Computed values

Calculations on Ti₂TaNb₃ (space group P3m1, trigonal) with r2SCAN+D3(BJ)+SOC yield a calculated E_g of 0.00 eV.
With hybrid DFT (HSE06), we obtain for Pd₅PtCu₂ (space group I4/mmm, tetragonal) a calculated E_g of 0.00 eV.
In experiments on WSe2 (P63/mmc), the band gap is 1.2 eV (n-type). With rVV10, we obtain for 2H-tungsten diselenide (under +1.2% shear between [11-20] and [1-100]) a calculated E_g of 0.91 eV.
Calculations on Mg₄Te₃O (space group P-43m, cubic) with r2SCAN0 yield a calculated E_g of 1.83 eV.
With r2SCAN+SOC, we obtain for TiAu₄ (space group I4/m, tetragonal) (+1.5% [100] uniaxial strain, lateral dimensions fixed) a calculated E_g of 0.00 eV.
Calculations on KGaGeSeS3 (space group P1) with DFT (r2SCAN) yield a calculated E_g of 2.85 eV.
With DSH, we obtain for YCuMo₂O₈ (space group P-1, triclinic) a calculated E_g of 2.33 eV.
As measured, Al2Te3 (phase not stated) has a band gap of 2.5 eV. Calculations on Al₂Te₃ (aluminium telluride) (space group Cc, monoclinic) with DFT (r2SCAN) yield a calculated E_g of 1.85 eV.